Calculated properties

DFT (PBEsol) predicts that CsZnTlF4 in I4mm has an elastic constant C13 of 17.95 GPa, an elastic constant C33 of 39.59 GPa, an elastic constant C44 of 3.06 GPa and a Poisson's ratio (Hill average) of 0.361.
HSE06 hybrid DFT gives Sr2PdAg in R3m an elastic constant C13 of 8.78 GPa, an elastic constant C33 of 24.33 GPa, an elastic constant C44 of 6.05 GPa, a Poisson's ratio (Hill average) of 0.339, a longitudinal speed of sound in a polycrystal of 2.729 km/s and a transverse speed of sound in a polycrystal of 1.346 km/s.
DFT (PBEsol) gives Mg3Cd3Se2Te4 in P3m1 an elastic constant C13 of 28.77 GPa, an elastic constant C33 of 63.09 GPa, an elastic constant C44 of 11.64 GPa, a Poisson's ratio (Hill average) of 0.354, a longitudinal speed of sound in a polycrystal of 3.507 km/s and a transverse speed of sound in a polycrystal of 1.666 km/s.
HSE06 hybrid DFT predicts that NiCuBi2 in P-3m1 has an elastic constant C13 of 58.73 GPa, an elastic constant C33 of 121.1 GPa, an elastic constant C44 of 37.57 GPa, a Poisson's ratio (Hill average) of 0.327, a longitudinal speed of sound in a polycrystal of 3.392 km/s and a transverse speed of sound in a polycrystal of 1.721 km/s.